Computed values

With DFT (PBEsol), we obtain for argon impurity at the CSL Σ5 (310)[001] symmetric tilt boundary in fcc copper (one solute atom per 0.81 nm²) (remark: the same calculation in r2SCAN missed its lab check) a solute binding energy at the most stable site relative to a substitutional site in bulk Cu, negative if bound of -1.62 eV.
With RPBE+D4, we obtain for cobalt at the coherent interface between copper (111) and bilayer hexagonal BN (one solute atom per 0.66 nm², matched at 1:1 surface cells, rotated by 0°, BN strained by 0.7% and 0.7%) (remark: not checked against measurements; an idealized interface, with no sites tried inside the BN) a solute binding energy at the most stable site relative to a substitutional site in bulk Cu, negative if bound of 0.03 eV.
With RPBE, we obtain for Cr at the coincidence interface of Cu(111) with Ta-terminated WC-type TaN(0001) (one solute atom per 0.66 nm², matched at 4:3 surface cells, rotated by 30°, TaN strained by -0.6% and -0.6%) (remark: not checked against measurements; an idealized interface, with no sites tried inside the TaN) a solute binding energy at the most stable site relative to a substitutional site in bulk Cu, negative if bound of -0.19 eV.